Calculated properties

crystal  case  theory  remark  ΔE_sub for H replacing Rh, gas-phase ½ H₂ and solid Rh references [eV]  segregation energy relative to the equivalent site 4.5 Å below the surface (negative if this site is favored) [eV]
one hydrogen atom replacing a host atom in the outermost atomic plane of the stepped (211) face of rhodium  H off-centre in the vacancy, vacancy formation energy included  BEEF-vdW on rescaled rev-vdW-DF2 geometries  the same calculation in rev-vdW-DF2 missed its lab check on pure metals  -0.04  -1.92